Computed values

| formula | system | theory | remark | binding energy (positive if bound) relative to interstitial F 4.9 Å into the GaN (Fermi level at the CBM of GaN) [eV] |
|---|---|---|---|---|
| nitrogen dangling bond with three Ga neighbours plus an added F atom, near the interface of SiO2 grown on the polar faces of GaN | 1.0 Å into the GaN from interface 2, the N face, (000-1), of GaN against SiO2 | HSE | one site in one model; the site was built around H, so may be tight; a lower structure may be missing; the passivant doesn't stay bonded at the defect; the defect moves or rebonds away from this site; not checked against measurements | 0.90 |